Calculated properties

## Ba2HfVO6 (P4/mmm), using the Ba2TiVO6 cell parameters
PBE results
mean distance to the closest neighbouring atom: 2.126 Å
Hf-site bond length averaged over the 6 nearest neighbours: 2.040 Å

## sodium metaantimonate (R-3), using the NaBiO3 cell parameters
PBEsol results
mean distance to the closest neighbouring atom: 2.123 Å
Sb-site bond length averaged over the 6 nearest neighbours: 2.060 Å